Crystal & System & Functional & Remark & Shortest bond length O-Zn [Å] & Longest bond length O-Zn [Å] & Bond length O-Sn (to the adsorbate) [Å] \\
\hline
hydroxyl-covered wurtzite-type ZnO(0001) bearing 5.6 bridge-bonded OH groups per square nanometer & surface O atom (bonded to 2 Zn, and to Sn of the adsorbate; 0.2 Å above the adsorbate-free surface's top heavy atom) beside the adsorbed product of the step O-Sn(OMe)3* + H2O → O-Sn(OH)(OMe)2* + MeOH (earlier: Sn(OMe)4 monomer binds at O-H and loses OMe as MeOH), coverage 0.92 per nm² & r2SCAN+rVV10 & the slab has an unscreened polarization field; the product may have lower forms & 1.99 & 2.19 & 1.95 \\